- NH3 on a suspended single layer of MoS2, molecularly adsorbed at 0.72 per nm²: r2SCAN+rVV10 (remark: not checked against measurements) adsorption energy (negative if bound) -0.17 eV
- N on O's site in amorphous InGaZnO4 of low density (5.53 g/cm³), at an O site originally bonded to Ga at 1.81 Å, Ga at 1.90 Å, In at 2.14 Å, Fermi level at the conduction band minimum, against ½N2 and ½O2: HSE06 (remark: a learned potential made the glass; not checked against measurements, and a related check on crystals missed; a single hole may be bound too weakly; one site in one model) energy of formation for charge state 0 4.63 eV
- Hf0.5Zr0.5O2 (011) surface (polar orthorhombic phase, space group Pca2_1, No. 29), polar axis c, with water at a chemical potential of -1.5 eV from a free molecule's energy at 0 K, lowest termination found, mean of both sides, with H⁺ taken off on the polarization's positive face and H⁺ added on its negative one: r2SCAN+rVV10 (remark: not checked against measurements) water coverage 2.7 H2O per nm²
- Si(001)-2x1:Cl, neutral Al atom on Si's site, slab model with a 2.36 nm² lateral cell: r2SCAN+rVV10 (remark: this method missed its lab check) ΔE(9→6), negative when favorable -0.02 eV, segregation energy from the ninth atomic layer to the top atomic layer, with that site's Cl gone to the gas as ½ Cl2 (negative if favourable) 1.50 eV
- InP (F-43m), Cd on In's site at the antiphase boundary on (110), after sliding sideways from the ideal structure, charge -1: PBEsol on r2SCAN geometries (remark: not checked against measurements; the reference site may not be converged) E_seg at the site nearest the fault plane, negative for binding 0.114 eV, E_seg at the most stable site near the fault, negative for binding -0.070 eV
- bare TiN(100), reaction [CH3O]* + Ru(dmbd)(CO)3 → [CH3O]Ru(dmbd)(CO)2* + CO (Ru(dmbd)(CO)3 = tricarbonyl(2,3-dimethylbutadiene)ruthenium) at a full inhibitor layer of trimethoxy(propyl)silane (bound by Si(nPr)(OMe)3 → SiC5H13O2* + CH3O*; 1.7 per nm²), 1.78 nm² cell: optB88-vdW//r2SCAN+rVV10 (remark: not checked against measurements) saddle-point energy relative to the isolated reactants 1.72 eV, ΔE_rxn (separated reactants → adsorbed products) 0.94 eV, overall energy change of reaction from isolated reactants to isolated products 0.99 eV
- amorphous mixed oxide of indium, gallium and zinc in the atomic proportions 5:1:6, O atom (of a hydroxyl; neighbours Zn at 1.99 Å (which has 4 O), Zn at 2.08 Å (4 O), In at 2.35 Å (6 O); H at 0.971 Å; 0.97 Å from the defect) at interstitial H (charge -1; as a hydroxyl; nearest metals Zn at 2.4 Å, Zn at 2.5 Å, In at 2.7 Å, Zn at 2.9 Å and Zn at 3.3 Å): r2SCAN (remark: such values missed their lab check; a learned potential made the glass; it may ionize in a larger cell; metals trap two of the electrons, and in HSE06 such forms are almost never as stable as charge +1) NQCC C_Q for ¹⁷O -6.22 MHz, electric field gradient asymmetry parameter 0.10
- W solute at the Ir Σ5(210)[001] STGB (fcc), on Ir sites, solute coverage 3.03 atoms/nm²: PBEsol with spin–orbit coupling + Landauer transport (remark: the same calculation in r2SCAN missed its lab check on pure metals' clean boundaries; may not be converged) solute-induced increase in specific grain boundary resistance 0.197 fΩ m², specific resistance 0.694 fΩ m², mean reflection coefficient for electrons 57.6 %, area-normalised Landauer conductance, G/A 0.8301 ×10¹⁵ S/m²
- beta-silicon nitride, O_N-V_N associate, charge +1, spin 1/2, on the N site with 3 Si at a mean 1.73 Å and the N site with 3 Si at a mean 1.74 Å, about Cs symmetry, nucleus: Si with 2 N at 1.76 Å, with the most spin: r2SCAN on HSE06 geometries (remark: this charge is never the stable one; the isotropic part lacks core polarization) ²⁹Si isotropic hf coupling (Axx + Ayy + Azz)/3 20.0 MHz, anisotropic part b of the silicon-29 hyperfine interaction (where A∥ = a + 2b) -31.3 MHz
- gas-phase electron-impact dissociative ionization GeCl(OH) + e⁻ → Cl⁺ + Ge(OH) + 2e⁻: ωB97M-V//ωB97X-D3(BJ) (remark: not checked against measurements) Eth (thermochemical, 0 K) 17.29 eV
- CHCHO* fragmentation step giving HCO* + CH* on an Mo(111) slab: optB88-vdW//rev-vdW-DF2 (remark: not checked against measurements) reaction energy E_rxn, non-interacting separate adsorbates 0.50 eV
- the gas-phase dissociative ionization e⁻ + GeH2(CO) → GeH2⁺ (as loosely held pieces) + CO + 2 e⁻: PBE0-D3(BJ)//ωB97X-D3(BJ) (remark: not checked against measurements) Eth (thermochemical, 0 K) 9.72 eV
- CH3CH(CH3)NC(CH3)NC(CH3)CH3 adsorbed on Co/Si-terminated CoSi(100): detailed balance with unit sticking on optB88-vdW//rev-vdW-DF2 (remark: the same calculation in rev-vdW-DF2 missed its lab check on binding energies) log10 of the thermal desorption rate constant k_des in s⁻¹ at 200 °C -7.7, log10 of the thermal desorption rate constant k_des in s⁻¹ at 300 °C -2.7, log10 of the thermal desorption rate constant k_des in s⁻¹ at 400 °C 0.8
- an antiparallel bilayer of PtSe2 midway between AbC AcB and AbC BaC stacking, sites lettered from the bottom, anions in capitals, in an applied vertical field D/ε0, positive upward, atoms held fixed: LDA (remark: not checked against measurements) E − E(AbC AcB) at -2 V/nm 35.25 meV per unit cell, E − E(AbC AcB) at -1 V/nm 36.07 meV per unit cell, E − E(AbC AcB) at -0.4 V/nm 36.52 meV per unit cell, E − E(AbC AcB) at 0 V/nm 36.81 meV per unit cell, E − E(AbC AcB) at 0.4 V/nm 37.09 meV per unit cell, E − E(AbC AcB) at 1 V/nm 37.49 meV per unit cell
- diamond cubic silicon, Sb_Si-Si_i associate, Q = 0, S = 1/2, point group ~Cs: HSE06 sum of Sb atomic spin populations 0.42 electrons, sum of Si atomic spin populations 0.58 electrons
- the gas-phase dissociation Te(NHMe)2 → Te(NHMe) + NHMe: ωB97M-V//ωB97X-D3(BJ) (remark: not checked against measurements) bond dissociation energy D_0 2.01 eV
- the reaction CCH2CHC* + O* → CCHCHC* + OH* on Rh(211): harmonic transition-state theory on RPBE//rev-vdW-DF2 log₁₀(k1/s⁻¹), forward step, per site with θ = 1 for each adsorbed reactant, T = 200 °C 3.2, log₁₀(k1/s⁻¹), forward step, per site with θ = 1 for each adsorbed reactant, T = 300 °C 4.9, log₁₀(k1/s⁻¹), forward step, per site with θ = 1 for each adsorbed reactant, T = 400 °C 6.1, lg(k_rev/s⁻¹) at 300 °C, site-normalised, unit coverages 1.7
- substitutional tin (Sn_Ga) with additional fluorine near the a-Al2O3/a-InGaZnO4 heterointerface, 6.9 Å deep in a-InGaZnO4, measured from interface 1: r2SCAN (remark: one site in one model; includes a wider rearrangement of the stack; not checked against measurements) passivation reaction energy referenced to F2 molecules, with the Fermi level at mid-gap of amorphous InGaZnO4 (negative = exothermic) -2.23 eV, DFT reaction energy of HF passivation with 1/2 H2 by-product, EF at mid-gap in amorphous InGaZnO4 (negative values exothermic) 0.58 eV
- the reaction CNH2* → CNH* + H* on Si-terminated TaSi2(10-12): harmonic transition-state theory on rev-vdW-DF2 (remark: this method missed its lab check on barriers; the surface itself rearranges) log10 of the forward rate constant in s⁻¹ at 200 °C 4.8, log10 of the forward rate constant in s⁻¹ at 300 °C 6.3, log10 of the forward rate constant in s⁻¹ at 400 °C 7.4, lg(k_rev/s⁻¹) at 300 °C, site-normalised, unit coverages 3.5
- α-cobalt, Mn–vacancy pair moving on the Co sublattice, path: the lowest for long-range travel: PBEsol (remark: a rival form or path lies close; a doubtful electronic state; the same calculation in RPBE missed its lab check) pressure derivative of the migration barrier, dE_m/dP 3.7 Å³, biaxial strain sensitivity of the activation energy for migration, (001) plane, tension positive -39 meV/%, lowest (signed) strain coefficient of the migration energy among orientations, under uniaxial tension along [100] -43 meV/%, largest (most positive) strain coefficient of the migration energy among orientations, under uniaxial tension along [100] 50 meV/%
- loss of H⁻ from CoH2F on gas-phase electron attachment to leave neutral CoHF: PBE0-D3(BJ)//ωB97X-D3(BJ) (remark: not checked against measurements; a ground state's spin is unsure; a species has a lower, rearranged form) Eth (thermochemical, 0 K) -0.16 eV
- vacant Sc site at the Al-terminated (111) surface of C15-phase Al2Sc, without reconstruction, thermodynamically most stable termination: r2SCAN (remark: not checked against measurements) effective formation energy at 300 °C relative to the stoichiometric bulk crystal 2.57 eV
- amorphous mixed oxide of indium, gallium and zinc in the atomic proportions 4:1:1, O atom (bonded to 3 In and 1 Zn; 3.56 Å from the defect) at an O vacancy holding one H (charge -1; as H on metal; the missing O was bonded to 2 In, 1 Ga and 1 Zn; nearest metals Zn at 1.8 Å, In at 1.8 Å, Zn at 2.5 Å, In at 2.7 Å and In at 3.5 Å): r2SCAN (remark: such values missed their lab check; a learned potential made the glass; it may ionize in a larger cell; metals trap two of the electrons, and in HSE06 such forms are almost never as stable as charge +1) NQCC C_Q for ¹⁷O 2.86 MHz, electric field gradient asymmetry parameter 0.50
- M-phase (P21/c) ZrO2 (110) film with 8 layers of metal ions and vacuum on both sides, 1 HF(ads) per side per cell, cell area 39 Å²: r2SCAN+rVV10 (remark: not checked against measurements; sensitive to the arrangement of H) absolute vacuum-level difference between the two surfaces 0.00 eV, IP − IP_bare (each from the bulk valence band edge and averaged over both faces) 1.57 eV
- thermal ALD Ru on Ru(0001), pulse sequence RuH2(PF3)4 → O3 → H2, doses: 10 Pa for 2 s then 100 Pa for 10 s then 100 Pa for 10 s, with 5 s purges: a mean-field microkinetic model on optB88-vdW//rev-vdW-DF2 (worse than guessing on published processes) (remark: this model missed its lab check; self-limited growth; growth that counts as self-limited may still rise with the dose) net Ru GPC at 400 °C 1.8 atoms/nm²
- nickel monoaluminide (NiAl) (Pm-3m), isolated [100] wire in vacuum, 0.79 nm in diameter,, wire stoichiometry Al6Ni6, 12 atoms in the 1D unit cell: PBEsol on rescaled r2SCAN geometries (remark: functionals differ widely on its moments; its moments gain little, and may vanish with more k-points) density of states at the Fermi level 0.640 states/(eV atom)
- M-phase (P21/c) HfO2 (111) film with 5 layers of metal ions and vacuum on both sides, under -3% biaxial strain, clean surfaces: one-shot HSE06 on r2SCAN+rVV10 orbitals and geometries (remark: not checked against measurements; the k-mesh can miss a band edge) ionisation potential averaged over the two faces 8.11 eV, Eea averaged over the two sides 1.97 eV, calculated band gap (counting any surface states) 6.15 eV
- SrIn3 (P6_3/mmc), structure optimized with r2SCAN: r2SCAN with spin–orbit coupling + Boltzmann transport with a constant relaxation time (remark: the same calculation in r2SCAN missed its lab check on Hall coefficients for a constant mean free path) low-field Hall coefficient R0 for H ∥ a at T = 295 K 0.739 ×10⁻¹⁰ m³/C, ordinary weak-field Hall coefficient at 295 K with the field along the c axis (negative for electron-like carriers) 5.53 ×10⁻¹⁰ m³/C, ordinary RH at 295 K (low-field limit, directional average, negative if electron-like) 2.34 ×10⁻¹⁰ m³/C
- gas-phase reaction e + Zn(O2CH)2 → Zn(O2CH) + O2CH⁺ + 2e with rearrangement of the cation: CCSD(T)//ωB97X-D3(BJ) (remark: not checked against measurements) Eth (thermochemical, 0 K) 12.24 eV
- gaseous MnO2⁺, triplet, cation of: manganese dioxide: B2GP-PLYP-D3(BJ)//ωB97X-D3(BJ) (remark: the singlet is spin-contaminated, so the true gap is probably about twice this; a ground state's spin is unsure; spin-contaminated; an electronic state is unsure) singlet energy relative to the triplet (without ZPE) -2.97 eV
- amorphous SiO2 with 4.1×10¹⁴ OH/cm², reaction OH* + iPrOH → OiPr* + H2O (iPrOH = isopropanol), 1.45 nm² of surface per supercell: r2SCAN+rVV10 (remark: one patch of a glass that a learned potential made; the slab has a lower form) lower bound on the imaginary frequency along the reaction coordinate at the transition state 1026 cm-1, zero-point energy of the transition state less that of the separated reactants -0.09 eV
- the gas-phase abstraction IrF6 + H → IrF5 + HF: transition-state theory with Eckart tunneling on PBE0-D3(BJ)//ωB97X-D3(BJ) (remark: not checked against measurements; spin-contaminated; part of the path wasn't followed, so the barrier may be higher; strong spin-orbit coupling is left out) common logarithm of the high-pressure limiting rate coefficient in cm³ molecule⁻¹ s⁻¹ at 100 °C -9.2, common logarithm of the high-pressure limiting rate coefficient in cm³ molecule⁻¹ s⁻¹ at 200 °C -9.3, common logarithm of the high-pressure limiting rate coefficient in cm³ molecule⁻¹ s⁻¹ at 300 °C -9.4, common logarithm of the high-pressure limiting rate coefficient in cm³ molecule⁻¹ s⁻¹ at 400 °C -9.4